DFT results

According to PBE, the CuMgAs(001) surface (P4/nmm, #129) (6.3 Å thick layer) has a surface energy of 0.6 J m-2.
At the PET-MAD-S 1.6 (machine-learned potential) level, the (110) facet of indium phosphide (InP) (10.5 Å thick layer) shows a surface energy of 0.7 J m-2. When it is measured, the surface energy is 0.86 J/m² (single crystal, (110) face, indentation bend fracture).
According to PBE, the Cu2LaSi2(100) surface (I4/mmm, #139) (4.1 Å thick layer) (remark: doubtful: it includes the strain energy of another functional's geometry) has a surface energy of 1.5 J m-2.
According to PBE, the (11-20) surface of Al2CS (R3m) (10.4 Å film) has a surface energy of 1.1 J m-2.
At the PBEsol level, the ordered InP0.6As0.4(100) surface (I-4m2, #119) (8.4 Å thick layer) shows a surface energy of 0.6 J m-2.
At the SevenNet-0 (machine-learned potential) level, the NbHf2N3(001) surface (Immm, #71) (4.7 Å thick layer) shows a surface energy of 2.4 J m-2.
At the PET-OMAD-S (machine-learned potential) level, the (001) surface of Ta2NbSi6 (C222) (13.2 Å film) shows a surface energy of 2.3 J m-2.
According to PBE, the w-boron nitride(11-20) surface (P63mc, #186) (5.1 Å thick layer) (remark: doubtful: it includes the strain energy of another functional's geometry) has a surface energy of 2.4 J m-2.
According to MACE-MPA-0 (machine-learned potential), the (010) facet of shcherbinaite (vanadium pentoxide) (11.7 Å thick layer) has a surface energy of 0.6 J m-2.
At the PBEsol level, the Ni2Pd(001) surface (C2/c, #15) (4.2 Å thick layer) shows a surface energy of 1.9 J m-2.
According to PBE, the TiSnPb2O6(100) surface (I4/m, #87) (5.7 Å thick layer) has a surface energy of 0.3 J m-2.
At the PBEsol level, the BiTlCl4(010) surface (Cmmm, #65) (5.1 Å thick layer) shows a surface energy of 0.0 J m-2.